First-principles data

Compound  Symmetry  Case  Theory  Remark  Result  experiment
InS₂Ta  P6̄m2  -  r2SCAN  -  bulk modulus 57 GPa  -
alpha-O₃Ti₂  -  -  PBEsol  -  bulk modulus 232 GPa  bulk modulus 207.63 GPa (α-Al2O3 type, 296 K, adiabatic, Hill average of single-crystal constants, ultrasonic pulse)
ErNaO₂  R3̄m  -  HSE06  4f levels left out  calculated minimum vertical gap between the valence and conduction bands 5.89 eV  -
F₂MgO₂Sn  Pmma  element: Sn  r²SCAN, harmonic  -  1D u_rms(Sn) at 298 K (r2SCAN) 0.057 angstrom  -